{"formula": "Y4InSi", "sg": "P2_1/m", "xc": "DFT (r2SCAN)", "avg. Bader vol. (Y) [Å^3]": 20.5, "avg. Bader vol. (In) [Å^3]": 44.7, "avg. Bader vol. (Si) [Å^3]": 35.6}
{"formula": "DyNi3Al9", "sg": "R32", "xc": "DFT (r2SCAN)", "Dy 5d orbital occupancy per atom": 2.6, "normalized first moment of the occupied Dy 5d projected density of states about EF [eV]": -2.41, "Ni 3d orbital occupancy per atom": 8.9, "normalized first moment of the occupied Ni 3d projected density of states about EF [eV]": -2.57, "Al 3p orbital occupancy per atom": 2.2, "normalized first moment of the occupied Al 3p projected density of states about EF [eV]": -3.58}